Simulation summary

Sn_Si near the Si4O5N2/Si(001) interface, 1.2 Å into the amorphous Si4O5N2 from interface 2, at a site bonded to 1 N + 3 O, Fermi level at the VBM of Si, against grey Sn and Si / HISS (remark: one site in one model; includes a wider rearrangement of the stack; a hybrid's energy for a metal is a doubtful reference; not checked against measurements) / defect formation energy in charge state 0: 3.66 eV / defect formation energy in charge state -2: 8.22 eV
Ia-3 In2O3 with 9.5×10²⁰ Te atoms/cm³ occupying 3.12% of the In positions, periodically repeated neutral dopants, site with 6 O neighbors and point symmetry 3, r2SCAN lattice constants of the pristine host, no SOC / HSE06 on r2SCAN geometries (remark: not checked against measurements; another form is close in energy, and other methods may prefer it) / calculated average energy of the dopant-induced band in the gap above E_v: 1.20 eV / calculated E_min − E_VBM for the impurity band in the gap: 0.99 eV / calculated maximum energy of the in-gap impurity band (IB), referenced to E_v: 1.21 eV / occupancy of the in-gap impurity band: 100 % / Te site-projected character of the impurity band (IB) within the bandgap: 25 % / fraction of the in-gap impurity band localized on the nearest neighbors of Te: 58 %
cubic Cu (Fm-3m, no. 225), vacancy-mediated migration of K, on the Cu sublattice, in a pair with one Cu vacancy / RPBE on r2SCAN geometries (remark: not checked against measurements) / E_m (3D): 1.06 eV / peak energy of the highest impurity–vacancy exchange step, measured from the most strongly bound impurity–vacancy pair: 1.06 eV / E_b(solute–vacancy), with E_b > 0 for attraction: 1.02 eV
HfO2 (Pca21), Sc on Hf's site, charge +1, spin 1, about C1 symmetry, nucleus: O with 3 Hf at 2.02 to 2.22 Å, 2.57 Å from the atom with the most spin / PBEsol on HSE06 geometries (remark: a lower, rearranged state exists; the electron may be partly the host's own) / ¹⁷O A_iso: -4.58 MHz / A_dip(¹⁷O) (A∥ = A_iso + 2A_dip): -9.27 MHz / nuclear quadrupole coupling constant of ¹⁷O: 1.85 MHz / ∫(ρ↑ − ρ↓) dV over the atom's Voronoi cell: 0.120 electrons
single Ta atom adsorbed on Mo(211) / transition-state theory on r2SCAN+rVV10 (remark: this method missed its lab check on barriers; the slab's magnetism may be an artefact) / rate constant k_hop(25 °C) per path, second easiest direction: 6.9e-36 s⁻¹ / rate constant k_hop(100 °C) per path, second easiest direction: 2.4e-26 s⁻¹ / rate constant k_hop(250 °C) per path, second easiest direction: 1.9e-15 s⁻¹ / rate constant k_hop(400 °C) per path, second easiest direction: 2e-09 s⁻¹
substitutional gallium on an nickel site in a-Ni50Zr50, averaged over sites / PBEsol on r2SCAN geometries (remark: the same calculation in r2SCAN missed its lab check; a learned potential made the glass; only 2 sites gave a value; sites were chosen for an easy hop of the host's atom) / vacancy-mechanism activation energy referenced to Ni self-diffusion, ΔE_m − E_b with E_b positive for attraction: -0.07 eV
HCHO* → HCO* + H* on Ru(0001) precovered with 2.0 CH2CHCHCH2/nm², surface cell area 1.02 nm² / harmonic transition-state theory on rev-vdW-DF2 (remark: this method missed its lab check on clean surfaces' barriers; an adsorbed state may be short-lived) / log10 of the reverse rate constant in s⁻¹ at 300 °C, per site at unit coverages: 8.3
gaseous GeH(GeH3), name: (germyl)hydridogermanium / binary-encounter-Bethe (BEB) theory on G0W0 levels//ωB97X-D3(BJ) (remark: not checked against measurements) / electron energy at the ionization cross section maximum: 52 eV
hydroxylated α-cristobalite SiO2(101) surface with a single-silanol density of 4.9 OH/nm², etch step (*O)2SiF2 + HCl(g) + H2O(g) → (*O)SiClF2 + *OH + H2O(g) (HCl breaking the Si-O back bond, with H2O as the proton's relay; once the site has reacted with 1 HF), 1.63 nm² surface cell / HSE06-D3(BJ)//r2SCAN+rVV10 (remark: r2SCAN+rVV10 missed its lab check on barriers; a higher saddle may lie on the way; the saddle covers only a later part of the step; the saddle covers only part of the step) / energy barrier from the adsorbed state: 1.06 eV
reaction H2* + Cl* → HCl* + H* on Si-terminated MnP-type RhSi(011) (axes b < a < c) precovered with 8.8 Cl per nm², surface cell area 1.58 nm² / rev-vdW-DF2 (remark: this method missed its lab check on clean surfaces' barriers; it binds differently on the clean surface) / ΔΔE_TS (covered − clean, each vs. gas phase): 0.47 eV
SrO-terminated tetragonal SrTiO3(001), hydroxylated and reconstructed, with bridging OH (two Sr each) and lattice OH, and F in place of 1.7 OH per nm², reaction OH(surface) + HF(g) → F(surface) + H2O(g), 1.21 nm² surface cell / HSE06//r2SCAN+rVV10 (remark: not checked against measurements) / integral reaction energy at this coverage, averaged from zero coverage: -0.81 eV / interval-averaged reaction energy (coverage from 0.8/nm² to the current coverage): -0.80 eV
amorphous-phase Zn2SiO4, reaction Zn-O + H2 → Zn-H + H-O of one molecule with one Zn-O bond, for the bond with the lowest-energy transition state found / PBE0-D3(BJ) on r2SCAN+rVV10 geometries (remark: barely checked against measurements; a learned potential made the glass; probably about 0.2 eV too low, to judge by coupled cluster on molecules; the search is unsure in glasses with a metal; reducing the cations instead may be far more favourable; the attacked bond doesn't fully break; a higher saddle may lie on the way) / transition-state energy above the molecule's lowest state beside the bond: 0.29 eV
2H-stacked MoS2 (P63/mmc) in which iron substitutes for 4.17% of the molybdenum atoms (impurity density 7.7×10²⁰ cm⁻³), bulk layered, fixed cell of the undoped crystal (r2SCAN+rVV10), periodic neutral dopants, C2v site, SOC excluded / r2SCAN on r2SCAN+rVV10 geometries (remark: not checked against measurements; another form is close in energy, and other methods may prefer it; other states lie between the host-like edges) / calculated doped-minus-undoped band gap difference using the host-like band edges: 0.005 eV
WS2 (P63/mmc), 2H polytype, in tension along [2-1-10], other stresses relaxed / r2SCAN+rVV10 (remark: the structure may change to another form before the highest stress) / transverse strain along [0001] at 17.2% tensile strain: -4.6 % / transverse strain along [0001] at 17.5% tensile strain: -5.0 % / transverse strain along [0001] at 17.8% tensile strain: -4.9 % / transverse strain along [0001] at 18.1% tensile strain: -4.9 % / transverse strain along [0001] at 18.8% tensile strain: -4.9 % / transverse strain along [0001] at 19.4% tensile strain: -5.0 %
gas-phase oxygen transfer Ru(cymene) + N2O → RuO(cymene) + N2, cymene: p-cymene / PBE0-D3(BJ)//ωB97X-D3(BJ) (ωB97X-V for some structures) (remark: the same calculation in ωB97M-V missed its lab check on activation energies; a lower saddle may exist; a far lower saddle may exist) / enthalpy barrier at 298 K with respect to the free reactants on the singlet potential energy surface: -30.3 kJ/mol
a-GaZnO (Ga:Zn = 1:5), nearest metal to an H on metal at an O vacancy holding two H (charge 0) / LAK ΔSCF on r2SCAN geometries (remark: not checked against measurements; a learned potential made the glass; most sites include a lasting rearrangement of the glass) / average Ga 2p binding energy shift for 6 sites occupied by Ga, with respect to the Ga average in the defect-free film: 0.07 eV / Ga 2p CLS (min. of 6 Ga sites, site BE minus average Ga BE in the defect-free film): -0.13 eV / Ga 2p chemical shift with respect to the average Ga 2p binding energy in the defect-free film, highest of 6 sites where that atom is gallium: 0.42 eV / 1σ spread of the Ga 2p core-level binding-energy shift over 6 sites where that atom is Ga: 0.21 eV / average Zn 2p binding energy shift for 10 sites occupied by Zn, with respect to the Zn average in the defect-free film: 0.28 eV / Zn 2p CLS (min. of 10 Zn sites, site BE minus average Zn BE in the defect-free film): -0.12 eV
Ir(111) surface, no adsorbates or surface termination groups, reaction Ti(NMe2)4 → Ti(NMe2)3* + NMe2* (dissociative adsorption), 1.02 nm² surface cell / RPBE//r2SCAN+rVV10 (remark: not checked against measurements) / ΔE_ads before reaction (negative if bound): 0.71 eV / energy change on going from the separated reactants to the product: 0.49 eV / energy of the product at the best site found, relative to the separated reactants: 0.51 eV
cubic ZrN (Fm-3m, no. 225), substitutional Sc on the Zr site, rich limits from the elemental reference phases or the onset of spontaneous vacancy formation, neglecting secondary compound phases / DFT (r2SCAN) (remark: not checked against measurements) / Sc impurity formation energy in the Zr-rich limit, referenced to bulk Sc: -1.13 eV / Sc impurity formation energy in the N-rich limit, referenced to bulk Sc: -3.34 eV
bilayer of H-WSTe (S-W-Te from the bottom) sliding from AbA BaB to AbA CbC stacking, sites labeled bottom to top, uppercase for anions and lowercase for cations / rev-vdW-DF2 (remark: not checked against measurements; rough, as the gap is nearly or fully closed) / change in the electrostatic potential jump, upper minus lower vacuum: -69.0 mV / out-of-plane 2D switchable polarisation (magnitude of ΔP_z/2): 0.305 pC/m
zinc-blende GaAs (F-43m), interstitial W, charge +1, spin 1/2, about C3v symmetry, nucleus: Ga with 4 As at 2.44 to 2.46 Å, 4.73 Å from the atom with the most spin, mean of 3 alike / PBEsol on HSE06 geometries / ∫(ρ↑ − ρ↓) dV over the atom's Voronoi cell: 0.005 electrons
In-Ga-Zn oxide (amorphous, 3:2:1 metal atomic ratio), Ga atom (bonded to 4 O; to 5 O without the defect; 3.87 Å from the defect) at an O vacancy with one H 6.8 Å away (charge +1; as H on metal; the missing O was bonded to 2 In, 1 Ga and 1 Zn; the metals nearest to the vacant site are Zn at 1.9 Å, In at 1.9 Å, Ga at 2.3 Å, In at 2.5 Å and In at 3.4 Å) / HSE06 on r2SCAN geometries (remark: such values missed their lab check; a learned potential made the glass; includes a lasting rearrangement of the glass) / ⁷¹Ga quadrupole coupling constant (C_Q): 20.9 MHz
2H-WSe2, complex of the W vacancy and interstitial H, 2H polytype, at the measured lattice, charge -2, Cs but nearly C2v symmetry, local vibrational mode: the 3rd highest of 3, a bend or wag of H across its bonds to W and W / DFT (r2SCAN) / harmonic wavenumber: 824 1/cm / ω_harm (defect H → D): 585 1/cm
tetragonal MgZnSe2 (P-4m2, no. 115), substitutional W on the Mg site, atomically ordered alloy / DD-RSH-CAM / distance between W and its nearest neighbor Se in the +3 charge state: 2.37 Å / off-center displacement of W (charge state +3): 0.01 Å / distance between W and its nearest neighbor Se in the +2 charge state: 2.44 Å / off-center displacement of W (charge state +2): 0.00 Å / distance between W and its nearest neighbor Se in the +1 charge state: 2.51 Å / off-center displacement of W (charge state +1): 0.04 Å
gas-phase abstraction Cu(iPr-amd) + NH2 → Cu(CH3CH(CH3)NC(CH3)NC(CH3)CH3) + NH3, iPr-amd: N,N'-diisopropylacetamidinate / PBE0-D3(BJ)//ωB97X-D3(BJ) (remark: the same calculation in ωB97M-V missed its lab check on activation energies; the saddle lies below the separated products) / enthalpy of activation at 298 K (doublet pathway, from separated reactants): -140.8 kJ/mol